| Compound | Case | Theory | Remark | ω_harm [cm^-1] |
|---|---|---|---|---|
| α-cristobalite SiO2(101) with 4.9 single silanols per nm² | band of the C-C stretch of CH3 bonded to C (one mode per cell) at the reacting site after the step O-SiMe3* + AlMe2(OiPr) → O-AlMe(OiPr)* + SiMe4 (earlier: SiMe3(NMe2) binds at O-H and loses NMe2 as HNMe2), 1.6 nm² cell | r2SCAN+rVV10 | such values missed their lab check in r2SCAN+rVV10; the product may have lower forms | 867 |